crystal; system; method; min. S-W interatomic distance, d_min [Å]; Bader charge qB of the S impurity [e]; dilation normal to the GB plane relative to the clean GB [Å]
S at the (210)[001] Σ5 STGB of bcc W; substituting for W, 1.11 solute atoms per nm²; r2SCAN; 2.37; -1.24; -0.04